| Compound | Space group | Case | Theory | Remark | ¹⁷O HFC principal value Aii (lowest in magnitude) [MHz] | Intermediate-magnitude principal value of the ¹⁷O hyperfine tensor [MHz] | Principal component of A(¹⁷O) with the largest absolute value [MHz] | Core contribution to the ¹⁷O Fermi contact term [MHz] |
|---|---|---|---|---|---|---|---|---|
| α-quartz SiO2 | P3_221 | Ga–P complex (Ga_Si–P_Si), charge -1, spin 1/2, about C1 symmetry, nucleus: O with 1 P at 1.54 Å and 1 Ga at 1.83 Å, 1.54 Å from the atom with the most spin | HSE | this charge is never the stable one | -9.68 | -10.4 | -29.4 | 4.66 |